Computed values

LiCuInAlTe4 (space group I-4, #82); DFT-PBEsol; bulk modulus: 39 GPa